formula & case & theory & remark & result \\
\hline
acetic acid adsorbed on bare GaN(10-10) & coverage 1.01 per nm², reacted: split into C2H3O2 (on Ga) and H (on N), 1 O-H bond opened & r2SCAN+rVV10 & not checked against measurements; other products may be lower & reactive adsorption energy from the gas (negative if exothermic) -3.71 eV \\
gaseous Mo(CO)5(PF3)⁻ & doublet, anion of: pentacarbonyl(trifluorophosphine)molybdenum & ωB97X-D3(BJ) & - & largest carbon–molybdenum–phosphorus bond angle 171 ° \\
4H-SiC & Ba substitutional on Si (Ba$_{\mathrm{Si}}$), 4H polytype, quasi-cubic (k) Si site, charge -2 & r²SCAN & - & Ba displacement from the ideal lattice site 0.19 angstrom \\
the aqueous cleavage of the Ga-O bond of [Ga(OH)3-OSi(OH)3]⁻ (a cluster model of a silicate of Ga) by HF2⁻ & 3 further explicit waters, etchant at 1 mol/L, a path on which the metal first binds the new group & ωB97M-V/SMD//B3LYP-D4 & this method missed its lab check; continuum solvation is poor at so high a charge; the metal has fewer neighbors than in many solids, so may react far more easily than its film; the metal may hold too few waters; ωB97M-V's barriers on metals are below measured ones; forms with a further bridge, which can be much lower, were left out & ΔG‡ component at 25 °C from the electronic energy in vacuum 63.0 kJ mol⁻¹; continuum solvation contribution to the Gibbs energy of activation at 25 °C -11.6 kJ mol⁻¹; ΔZPE term of the free-energy barrier ΔG‡ at 25 °C -7.3 kJ mol⁻¹; ΔH$_{therm}$ contribution to ΔG‡(25 °C) 1.1 kJ mol⁻¹; −TΔS contribution to ΔG‡ at 25 °C -2.4 kJ mol⁻¹ \\